First-principles data

lead(II) orthovanadate (Pb₃V₂O₈) [No. 5]; hybrid DFT (HSE06); electronic permittivity: 4.42; lowest optical vibration at Γ: 36 cm⁻¹; highest vibration at Γ, with the longitudinal shift: 922 cm⁻¹
RaSrTi2O6 [P4/mmm], (001) surface; DFT (r2SCAN); ionization potential: 3.3 eV
SnAsTe₃ [No. 160]; DFT (r2SCAN); shear modulus: 11 GPa; Young's modulus: 30 GPa
chalcopyrite MgSnAs₂ [No. 122]; hybrid DFT (HSE06); calculated band gap: 1.2 eV
Sr₂MgH₆ [No. 164]; r2SCAN+rVV10; calculated band gap: 3.3 eV
Ag₈Sn₃ [No. 12]; DFT (r2SCAN); resistivity at 300 K: 15 μΩ cm
CuBeGaSe₃ (010) [No. 8]; DFT (r2SCAN); surface energy: 0.4 J/m²
InAlP₂ [No. 115]; r2SCAN with spin-orbit coupling; linear coefficient of the conduction edge's spin splitting in r2SCAN: 0.11 eV Å; share of Rashba's pattern in the conduction edge's spins in r2SCAN: 0.00 %; valley splitting of the valence edge in r2SCAN: 0.000 meV
zinc silicon diarsenide (ZnSiAs₂) [No. 122], temperature: 300; Boltzmann equation in PET-MAD, on a structure that the potential relaxed and DFT didn't; mean lattice thermal conductivity at 300 K by the Boltzmann equation in a learned potential: 24.59 W/(m K); lattice thermal conductivity in its best direction at 300 K by the Boltzmann equation in a learned potential: 25.31 W/(m K); lattice thermal conductivity in its worst direction at 300 K by the Boltzmann equation in a learned potential: 23.15 W/(m K); ratio of the best direction's lattice thermal conductivity to the worst's at 300 K by the Boltzmann equation in a learned potential: 1.09; mean lattice thermal conductivity with one isotope of each element at 300 K by the Boltzmann equation in a learned potential: 25.60 W/(m K); mean width of the phonons, as a share of their frequency, at 300 K by the Boltzmann equation in a learned potential: 0.47 % [expt.: thermal conductivity = 14 W/(m K) (298 K)]
TaNb₂O₆ [No. 14]; hybrid DFT (HSE06); calculated least direct gap: 1.07 eV; calculated band gap with spin-orbit coupling: 1.05 eV; density: 7.34 g/cm³; energy above competing phases: 41 meV/atom
LaZn3As3 [Pnma]; hybrid DFT (HSE06); calculated least direct gap: 0.58 eV
ZrSb (010) [No. 63]; r2SCAN+rVV10; surface energy: 1.1 J/m²
AgAsS [No. 62], gap: own, wavelength: 248, period: 100, width: 30, height: 150; Meep, on r2SCAN; wire-grid extinction ratio at 248 nm: 22.6 dB; wire-grid transmittance at 248 nm: 44 %
Y₄NiS₃ [No. 221]; DFT (r2SCAN); formation energy: -1.7 eV per atom
indium monoantimonide (InSb), (110) facet; r2SCAN+rVV10; ionization potential: 4.7 eV [expt.: ionisation energy = 4.84 eV (single crystal, (110) face, 1x1 surface)]
MgHgCd₂Se₄ [No. 121]; strained cells' stresses (r2SCAN+rVV10); longitudinal modulus, as AMSET was given it: 72 GPa